gaseous Mg(OH)(dmap), name: (1-dimethylamino-2-propoxo)(hydroxo)magnesium by G0W0@ωB97X-D3(BJ)//ωB97X-D3(BJ) (remark: not checked against measurements) → binding energy of occupied level 2, counted from the highest, with levels of like energy grouped 9.4 eV, binding energy of occupied level 3, counted from the highest, with levels of like energy grouped 10.3 eV, binding energy of occupied level 4, counted from the highest, with levels of like energy grouped 10.7 eV, binding energy of occupied level 5, counted from the highest, with levels of like energy grouped 12.5 eV, binding energy of occupied level 6, counted from the highest, with levels of like energy grouped 12.7 eV, binding energy of occupied level 7, counted from the highest, with levels of like energy grouped 12.9 eV
gaseous Te(OMe)2, name: dimethoxotellurium by G0W0@ωB97X-D3(BJ)//ωB97X-D3(BJ) (remark: not checked against measurements) → binding energy of occupied level 2, counted from the highest, with levels of like energy grouped 10.7 eV, binding energy of occupied level 3, counted from the highest, with levels of like energy grouped 11.9 eV, binding energy of occupied level 4, counted from the highest, with levels of like energy grouped 14.1 eV, binding energy of occupied level 5, counted from the highest, with levels of like energy grouped 15.4 eV, binding energy of occupied level 6, counted from the highest, with levels of like energy grouped 15.4 eV, binding energy of occupied level 7, counted from the highest, with levels of like energy grouped 15.9 eV
gaseous SbOCl, name: chlorooxoantimony by G0W0@ωB97X-D3(BJ)//ωB97X-D3(BJ) (remark: not checked against measurements) → binding energy of occupied level 2, counted from the highest, with levels of like energy grouped 11.2 eV, binding energy of occupied level 3, counted from the highest, with levels of like energy grouped 11.3 eV, binding energy of occupied level 4, counted from the highest, with levels of like energy grouped 12.5 eV, binding energy of occupied level 5, counted from the highest, with levels of like energy grouped 12.6 eV, binding energy of occupied level 6, counted from the highest, with levels of like energy grouped 13.4 eV, binding energy of occupied level 7, counted from the highest, with levels of like energy grouped 17.5 eV
gaseous InCl2(NMe2), name: dichloro(dimethylamido)indium by G0W0@ωB97X-D3(BJ)//ωB97X-D3(BJ) (remark: not checked against measurements) → binding energy of occupied level 2, counted from the highest, with levels of like energy grouped 11.4 eV, binding energy of occupied level 3, counted from the highest, with levels of like energy grouped 11.6 eV, binding energy of occupied level 4, counted from the highest, with levels of like energy grouped 12.1 eV, binding energy of occupied level 5, counted from the highest, with levels of like energy grouped 12.3 eV, binding energy of occupied level 6, counted from the highest, with levels of like energy grouped 12.5 eV, binding energy of occupied level 7, counted from the highest, with levels of like energy grouped 13.6 eV
gaseous Te(NMe2)(OH), name: (dimethylamido)(hydroxo)tellurium by G0W0@ωB97X-D3(BJ)//ωB97X-D3(BJ) (remark: not checked against measurements) → binding energy of occupied level 2, counted from the highest, with levels of like energy grouped 9.1 eV, binding energy of occupied level 3, counted from the highest, with levels of like energy grouped 11.0 eV, binding energy of occupied level 4, counted from the highest, with levels of like energy grouped 12.3 eV, binding energy of occupied level 5, counted from the highest, with levels of like energy grouped 12.9 eV, binding energy of occupied level 6, counted from the highest, with levels of like energy grouped 13.4 eV, binding energy of occupied level 7, counted from the highest, with levels of like energy grouped 14.1 eV
gaseous AlMe2(OCH2CF3), name: dimethyl(2,2,2-trifluoroethoxo)aluminium by G0W0@ωB97X-D3(BJ)//ωB97X-D3(BJ) (remark: not checked against measurements) → binding energy of occupied level 2, counted from the highest, with levels of like energy grouped 11.4 eV, binding energy of occupied level 3, counted from the highest, with levels of like energy grouped 11.5 eV, binding energy of occupied level 4, counted from the highest, with levels of like energy grouped 12.7 eV, binding energy of occupied level 5, counted from the highest, with levels of like energy grouped 14.0 eV, binding energy of occupied level 6, counted from the highest, with levels of like energy grouped 14.2 eV, binding energy of occupied level 7, counted from the highest, with levels of like energy grouped 14.7 eV
gaseous ZnCl2(CO), name: carbonyldichlorozinc by G0W0@ωB97X-D3(BJ)//ωB97X-D3(BJ) (remark: not checked against measurements) → binding energy of occupied level 2, counted from the highest, with levels of like energy grouped 11.7 eV, binding energy of occupied level 3, counted from the highest, with levels of like energy grouped 11.9 eV, binding energy of occupied level 4, counted from the highest, with levels of like energy grouped 12.7 eV, binding energy of occupied level 5, counted from the highest, with levels of like energy grouped 13.2 eV, binding energy of occupied level 6, counted from the highest, with levels of like energy grouped 16.1 eV, binding energy of occupied level 7, counted from the highest, with levels of like energy grouped 18.1 eV
gaseous MgCp(NHtBu), name: (tert-butylamido)(cyclopentadienyl)magnesium by G0W0@ωB97X-D3(BJ)//ωB97X-D3(BJ) (remark: not checked against measurements) → binding energy of occupied level 2, counted from the highest, with levels of like energy grouped 8.9 eV, binding energy of occupied level 3, counted from the highest, with levels of like energy grouped 10.5 eV, binding energy of occupied level 4, counted from the highest, with levels of like energy grouped 11.7 eV, binding energy of occupied level 5, counted from the highest, with levels of like energy grouped 12.7 eV, binding energy of occupied level 6, counted from the highest, with levels of like energy grouped 12.9 eV, binding energy of occupied level 7, counted from the highest, with levels of like energy grouped 13.1 eV
gaseous InCl3(thf), name: trichloro(tetrahydrofuran)indium by G0W0@ωB97X-D3(BJ)//ωB97X-D3(BJ) (remark: not checked against measurements) → binding energy of occupied level 2, counted from the highest, with levels of like energy grouped 11.6 eV, binding energy of occupied level 3, counted from the highest, with levels of like energy grouped 11.9 eV, binding energy of occupied level 4, counted from the highest, with levels of like energy grouped 12.4 eV, binding energy of occupied level 5, counted from the highest, with levels of like energy grouped 13.3 eV, binding energy of occupied level 6, counted from the highest, with levels of like energy grouped 13.3 eV, binding energy of occupied level 7, counted from the highest, with levels of like energy grouped 13.8 eV
gaseous ZnH(NH2), name: amidohydridozinc by G0W0@ωB97X-D3(BJ)//ωB97X-D3(BJ) (remark: not checked against measurements) → binding energy of occupied level 2, counted from the highest, with levels of like energy grouped 11.5 eV, binding energy of occupied level 3, counted from the highest, with levels of like energy grouped 13.0 eV, binding energy of occupied level 4, counted from the highest, with levels of like energy grouped 15.6 eV, binding energy of occupied level 5, counted from the highest, with levels of like energy grouped 17.2 eV, binding energy of occupied level 6, counted from the highest, with levels of like energy grouped 17.4 eV, binding energy of occupied level 7, counted from the highest, with levels of like energy grouped 25.7 eV
gaseous AlCl2(NH2), name: amidodichloroaluminium by G0W0@ωB97X-D3(BJ)//ωB97X-D3(BJ) (remark: not checked against measurements) → binding energy of occupied level 2, counted from the highest, with levels of like energy grouped 12.0 eV, binding energy of occupied level 3, counted from the highest, with levels of like energy grouped 12.2 eV, binding energy of occupied level 4, counted from the highest, with levels of like energy grouped 12.5 eV, binding energy of occupied level 5, counted from the highest, with levels of like energy grouped 12.7 eV, binding energy of occupied level 6, counted from the highest, with levels of like energy grouped 13.5 eV, binding energy of occupied level 7, counted from the highest, with levels of like energy grouped 14.1 eV
gaseous GaMe2(OSiMe3), name: dimethyl(trimethylsiloxo)gallium by G0W0@ωB97X-D3(BJ)//ωB97X-D3(BJ) (remark: not checked against measurements) → binding energy of occupied level 2, counted from the highest, with levels of like energy grouped 10.1 eV, binding energy of occupied level 3, counted from the highest, with levels of like energy grouped 10.4 eV, binding energy of occupied level 4, counted from the highest, with levels of like energy grouped 11.7 eV, binding energy of occupied level 5, counted from the highest, with levels of like energy grouped 11.8 eV, binding energy of occupied level 6, counted from the highest, with levels of like energy grouped 12.1 eV, binding energy of occupied level 7, counted from the highest, with levels of like energy grouped 13.4 eV